DFT results

At the r2SCAN+D4 level, β-Si2Sr (110) (14.0 Å slab) shows a density of states within about 0.2 eV of the Fermi level of 0.320 states/eV per atom.
At the PET-OMat-S (machine-learned potential) level, wurtzite AlSb (10-10) (P6_3mc) (15.1 Å slab) shows a surface energy of 0.5 J/m2.
According to DFT (PBE), TiNiSi-type CoMnSi has a magnetic moment of 1.2 μB/atom.
According to PBE+D3(BJ), PtS2Se2Sn (Pm) has a shear modulus (Hill average) of 28.47 GPa, a Young's modulus (Hill average) of 70.71 GPa and a Poisson's ratio (Hill average) of 0.242.
According to SevenNet-l3i5 (machine-learned potential), CoPtSi2 (Pmc21) has a formation energy of -0.6 eV/atom.
At the DFT (PBEsol) level, a Ga substitutional on Al in Al4CuRu (I422) (1 out of 16) shows a substitution energy of 0.2 eV.
At the DFT (PBEsol) level, Ag (001) (8.2 Å slab) shows a surface energy of 1.1 J/m2. In experiments on Ag (Fm-3m), the mean surface energy is 1.14 J/m² (crystal-vapor).
According to vdW-DF-cx, Nb has a density of states within about 0.4 eV of the Fermi level of 1.353 states/eV per atom.
At the r2SCAN meta-GGA level, the (001) surface of ZrGe (Fm-3m) (21.6 Å film) shows a density of states within about 0.2 eV of the Fermi level of 0.177 states/eV per atom.
According to PBE+D3(BJ), neutral interstitial S in ordered PtS0.5Se1.5 (P-3m1) (36-atom simulation cell) has a largest shift of a host atom of 1.172 Å.
According to DFT (PBE), a Pb substitutional on Al in AlLaO3 (I4/mcm) (1 out of 8) (remark: doubtful: it includes the strain energy of another functional's geometry) has a substitution energy of 9.2 eV.
According to SevenNet-l3i5+D3(BJ) (machine-learned potential), CdMg3O6Zn2 (P1) has a volume of 13 Å³/atom.